Computed values

formula	case	functional	remark	change in electronic energy from doublet to quartet [eV]
gaseous ReH4	name: rhenium tetrahydride	r2SCAN-D4//ωB97X-D3(BJ)	-	0.12
gaseous FeCl2(CO)3⁻	doublet, anion of: tricarbonyldichloroiron	r2SCAN-D4//ωB97X-D3(BJ)	-	1.11
gaseous IrF(CO)⁺	doublet, cation of: carbonylfluoroiridium	B2GP-PLYP-D3(BJ)//ωB97X-D3(BJ)	-	0.26
gaseous RuO(OH)2⁺	doublet, cation of: dihydroxooxoruthenium	ωB97M-V//ωB97X-D3(BJ)	-	0.28
gaseous Ta(O)H⁺	doublet, cation of: hydridooxotantalum	ωB97M-V//ωB97X-D3(BJ)	a ground state's spin is unsure	0.14
gaseous RhBr⁻	doublet, anion of: rhodium monobromide	r2SCAN-D4//ωB97X-D3(BJ)	-	0.07
gaseous MoOCl(NEtMe)⁻	doublet, anion of: chloro(ethylmethylamido)oxomolybdenum	B2GP-PLYP-D3(BJ)//ωB97X-D3(BJ)	-	0.29
gaseous FeCpH(CO)2⁺	doublet, cation of: dicarbonyl(cyclopentadienyl)hydridoiron	PBE0-D3(BJ)//ωB97X-D3(BJ)	-	0.20
gaseous RuH4⁺	doublet, rearranged, cation of: ruthenium tetrahydride	ωB97M-V//ωB97X-D3(BJ)	-	0.16
gaseous IrCl3(NH2)	name: amidotrichloroiridium	B2GP-PLYP-D3(BJ)//ωB97X-D3(BJ)	spin-contaminated	0.08
gaseous Mo(C2H4)(CO)3⁺	doublet, cation of: tricarbonyl(ethylene)molybdenum	ωB97M-V//ωB97X-D3(BJ)	-	0.23
gaseous ReOBr⁻	doublet, anion of: bromooxorhenium	B2GP-PLYP-D3(BJ)//ωB97X-D3(BJ)	-	0.36
gaseous RhOCl2	name: dichlorooxorhodium	B2GP-PLYP-D3(BJ)//ωB97X-D3(BJ)	-	1.05
gaseous W(NtBu)2⁻	doublet, anion of: bis(tert-butylimido)tungsten	ωB97M-V//ωB97X-D3(BJ)	-	0.21
gaseous W(PF3)2⁻	doublet, anion of: bis(trifluorophosphine)tungsten	B2GP-PLYP-D3(BJ)//ωB97X-D3(BJ)	-	0.34
gaseous BiI⁻	doublet, anion of: bismuth monoiodide	B2GP-PLYP-D3(BJ)//ωB97X-D3(BJ)	a ground state's spin is unsure	0.12
gaseous Zr(OH)	name: hydroxozirconium	PBE0-D3(BJ)//ωB97X-D3(BJ)	-	0.01
gaseous HfCpMe⁻	doublet, anion of: (cyclopentadienyl)(methyl)hafnium	PBE0-D3(BJ)//ωB97X-D3(BJ)	-	0.27
gaseous Nb(OEt)3⁻	doublet, anion of: triethoxoniobium	ωB97M-V//ωB97X-D3(BJ)	the ion is at best metastable	0.18
gaseous OsOF2⁺	doublet, cation of: difluorooxoosmium	B2GP-PLYP-D3(BJ)//ωB97X-D3(BJ)	-	0.49
gaseous MnMe(CO)3⁻	doublet, anion of: tricarbonyl(methyl)manganese	B2GP-PLYP-D3(BJ)//ωB97X-D3(BJ)	spin-contaminated	0.86
gaseous Re(OH)4	name: tetrahydroxorhenium	PBE0-D3(BJ)//ωB97X-D3(BJ)	-	0.17
gaseous RuI2(CO)⁺	doublet, cation of: carbonyldiiodoruthenium	ωB97M-V//ωB97X-D3(BJ)	a ground state's spin is unsure	0.06
gaseous MoOCl(OtBu)⁻	doublet, anion of: (tert-butoxo)chlorooxomolybdenum	ωB97M-V//ωB97X-D3(BJ)	-	0.34
gaseous TiS⁻	doublet, anion of: titanium monosulfide	B2GP-PLYP-D3(BJ)//ωB97X-D3(BJ)	-	0.43
gaseous Ir(Me-amd)⁻	doublet, rearranged, anion of: (N,N'-dimethylacetamidinato)iridium	r2SCAN-D4//ωB97X-D3(BJ)	-	0.08
gaseous Ru(NH2)2⁺	doublet, cation of: diamidoruthenium	PBE0-D3(BJ)//ωB97X-D3(BJ)	-	0.13
gaseous TaMe2	name: dimethyltantalum	r2SCAN-D4//ωB97X-D3(BJ)	-	0.11
gaseous Fe(C4H6)(CO)2⁺	doublet, cation of: (butadiene)dicarbonyliron	PBE0-D3(BJ)//ωB97X-D3(BJ)	a ground state's spin is unsure	0.17
gaseous RuO2⁺	doublet, cation of: ruthenium dioxide	PBE0-D3(BJ)//ωB97X-D3(BJ)	-	0.36
gaseous Nb(OH)3⁻	doublet, anion of: trihydroxoniobium	r2SCAN-D4//ωB97X-D3(BJ)	-	0.05
gaseous W(CO)(N2)⁻	doublet, anion of: carbonyl(dinitrogen)tungsten	ωB97M-V//ωB97X-D3(BJ)	spin-contaminated	0.24